First-principles data

MgCd2HgSe4 (Cm), (010) surface, 8.6 Å film by HSE06@PBE => electron affinity (EA) 4.13 eV
HfSiO4 (Cmmm), (010) face, t_film = 12.9 Å by DFT (LDA) => electron affinity (EA) 6.05 eV
GaTlSeS (Fmmm) by PET-OMAD-S (machine-learned potential) => average volume per atom 24.2 Å³ per atom
TiZrO4 (I41md) by PET-OMat-S+D3(BJ) (machine-learned potential) => average volume per atom 11.7 Å³ per atom
Cu3Al, (111)-oriented slab, thickness ≈ 8 Å, Sb substituted for the outermost Al by optB88-vdW (remark: doubtful) => DOS within ~0.2 eV of EF 0.296 states/eV per atom
RuIr3O8 (Cmmm), neutral O vacancy (site 2 of 3), 24-atom cell, from the pure elements by DFT (PBEsol) (remark: doubtful: it includes the strain energy of another functional's geometry) => E_form 3.82 eV
PbGeC2 (P3m1) by B3LYP => theoretical widest DOS gap near the Fermi level EF 1.377 eV, theoretical HOMO-LUMO gap 1.377 eV
rutile-type SiO2, (100) face, t_film = 10.5 Å by DFT (PBE) => electron affinity (EA) 3.88 eV [experimental value: SiO2 (amorphous): electron affinity = 0.9 eV (298 K)]